With r2SCAN, we obtain for bismuth in the (001) face of silicon with the chlorine chemical potential set to Δμ = −0.42 eV a γ$_{surf}$ of 0.829 J/m2, a chemical potential Δμ at clearing of -0.998 eV, a mean surface stress ⟨f⟩ of 0.336 N/m, a separation from the nearest phase boundary of 0.58 eV and a ΔE$_{seg}$ of -2.27 eV.